First-principles data

According to ωB97X-D3(BJ), gaseous AlH(NEtMe2)⁻ (doublet, in loosely held pieces, anion of: (ethyldimethylamine)hydridoaluminium) (remark: more diffuse functions might bind the anion more; the ion is at best metastable) has a vibrational zero-point energy of 4.195 eV. At the ωB97X-D3(BJ) level, gaseous OsS2⁺ (doublet, cation of: osmium disulfide) shows a vibrational zero-point energy of 0.089 eV. At the ωB97X-D3(BJ) level, gaseous SiH2(tBu) (name: (tert-butyl)dihydridosilicon) shows a vibrational zero-point energy of 3.741 eV. At the ωB97X-D3(BJ) level, gaseous Mg(NH2)(NEtMe)⁻ (doublet, anion of: amido(ethylmethylamido)magnesium) shows a vibrational zero-point energy of 3.607 eV. At the ωB97X-D3(BJ) level, gaseous SnF2(NH2)2⁺ (doublet, cation of: diamidodifluorotin) shows a vibrational zero-point energy of 1.463 eV. At the ωB97X-D3(BJ) level, gaseous AgCl(NH3) (name: amminechlorosilver) shows a vibrational zero-point energy of 1.076 eV, a lowest harmonic wavenumber ν̃_min of 92 cm⁻¹ and a highest normal-mode frequency (harmonic) of 3622 cm⁻¹. According to ωB97X-D3(BJ), gaseous SnH3(iPr)⁺ (doublet, in loosely held pieces, cation of: trihydrido(isopropyl)tin) has a vibrational zero-point energy of 3.039 eV. At the ωB97X-D3(BJ) level, gaseous Ta(OEt)4⁻ (singlet, anion of: tetraethoxotantalum) shows a vibrational zero-point energy of 7.621 eV. According to ωB97X-D3(BJ), gaseous InMe(hfac)⁻ (singlet, anion of: (hexafluoroacetylacetonato)(methyl)indium) has a vibrational zero-point energy of 2.723 eV. According to ωB97X-D3(BJ), gaseous SiPhF3⁻ (doublet, anion of: trifluoro(phenyl)silane) (remark: the ion is at best metastable) has a vibrational zero-point energy of 2.633 eV. At the ωB97X-D3(BJ) level, gaseous ZrHF3⁻ (doublet, anion of: trifluorohydridozirconium) shows a vibrational zero-point energy of 0.272 eV, a lowest harmonic wavenumber ν̃_min of 103 cm⁻¹ and a highest normal-mode frequency (harmonic) of 1464 cm⁻¹. At the ωB97X-D3(BJ) level, gaseous SiH2(NHMe2)⁻ (doublet, in loosely held pieces, anion of: (dimethylamine)dihydridosilicon) (remark: the ion is at best metastable) shows a vibrational zero-point energy of 2.851 eV. According to ωB97X-D3(BJ), gaseous GaH(NH3) (name: amminehydridogallium) has a vibrational zero-point energy of 1.144 eV, a lowest harmonic wavenumber ν̃_min of 128 cm⁻¹ and a highest normal-mode frequency (harmonic) of 3638 cm⁻¹. At the ωB97X-D3(BJ) level, gaseous LaCl3(OH2) (name: aquatrichlorolanthanum) shows a vibrational zero-point energy of 0.743 eV, a lowest harmonic wavenumber ν̃_min of 19 cm⁻¹ and a highest normal-mode frequency (harmonic) of 3890 cm⁻¹. According to ωB97X-D3(BJ), gaseous ZnMe(OEt)⁺ (doublet, cation of: ethoxo(methyl)zinc) has a vibrational zero-point energy of 2.795 eV. According to ωB97X-D3(BJ), gaseous SnH2F2 (name: difluorodihydridotin) has a vibrational zero-point energy of 0.488 eV, a lowest harmonic wavenumber ν̃_min of 179 cm⁻¹ and a highest normal-mode frequency (harmonic) of 2058 cm⁻¹.